First-principles data

Formula; Symmetry; Functional; Remark; Formation energy per atom [eV per atom]
C2HgN2Te2; P2_1/c; rVV10; -; 0.42
BiScF6; R-3; PET-MAD-S 1.6 (machine-learned potential); -; -3.39
InSbS3; Pnma; PBEsol; -; -0.46
Al3Ga3As4Sb2; Cm; r²SCAN; -; -0.39
Zn2CdMg2O5; R3m; PBEsol; -; -1.81
AuKRbP; P2_1/m; MS2; -; -0.44
Ba3STe2; I4/mmm; PET-OMat-S (machine-learned potential); -; -1.84
In2LaNC2; P-3m1; LDA; doubtful: it includes the strain energy of another functional's geometry; 0.65